DFT results

Ca2AlTaO6 (P21/c); r2SCAN; enthalpy of formation: -3.4 eV atom⁻¹
Li2SiS3 (Cmc21); r2SCAN+rVV10; enthalpy of formation: -1.2 eV atom⁻¹
KTl(CN)4 (potassium tetracyanothallate(III)) (I41/a); r2SCAN+rVV10; enthalpy of formation: 0.3 eV atom⁻¹
Bi2In5Te (Cm); r2SCAN+rVV10; enthalpy of formation: -0.1 eV atom⁻¹
MgB2C2 (Pnnm); HSE06; enthalpy of formation: -0.2 eV atom⁻¹
Ti2Ba3O7 (Fmm2); r2SCAN; enthalpy of formation: -3.3 eV atom⁻¹
Pb3Sb2Te2S4 (R-3m); r2SCAN+rVV10; enthalpy of formation: -0.4 eV atom⁻¹
CsV3O8 (cesium trivanadate) (P21/m); r2SCAN; enthalpy of formation: -2.6 eV atom⁻¹
Ru48Mo16N (P3m1), NSP calculation; r2SCAN; enthalpy of formation: 0.1 eV atom⁻¹
CaB2C6 (Fmm2); r2SCAN; enthalpy of formation: -0.2 eV atom⁻¹
Ag3La12KGe4S28 (P3); r2SCANh; enthalpy of formation: -1.8 eV atom⁻¹
Rh3Te8 (R-3); r2SCAN+rVV10; enthalpy of formation: -0.4 eV atom⁻¹
Mg2Zr3TiC2 (R3m); r2SCAN; enthalpy of formation: -0.5 eV atom⁻¹
Cu2PbSiS4 (P3221); r2SCAN; enthalpy of formation: -0.6 eV atom⁻¹
Zn16MgTl15Li16S32 (P1); r2SCANh; enthalpy of formation: -1.0 eV atom⁻¹
InGeTe3 (R-3); HSE06+D3; enthalpy of formation: -0.2 eV atom⁻¹
antiperovskite InSc3N (Pm-3m); r2SCAN+rVV10; enthalpy of formation: -1.3 eV atom⁻¹
soda niter (sodium nitrate); r2SCAN+rVV10; enthalpy of formation: -1.1 eV atom⁻¹; vs measured: formation enthalpy = -467.9 kJ/mol (298 K)
RuSn7Mg8Cu16Te32 (I-42m); r2SCAN+rVV10; enthalpy of formation: -0.3 eV atom⁻¹
Tl6SeS2 (P31m); r2SCAN+rVV10; enthalpy of formation: -0.4 eV atom⁻¹
TlPt (P63/mmc); r2SCAN; enthalpy of formation: -0.2 eV atom⁻¹
Hg4MgO5 (I-4m2); r2SCAN+rVV10; enthalpy of formation: -0.8 eV atom⁻¹
elpasolite YNaCs2Br6; r2SCAN+rVV10; enthalpy of formation: -2.1 eV atom⁻¹
Ba2(CN2)I2 (C2/m); HSE06; enthalpy of formation: -1.3 eV atom⁻¹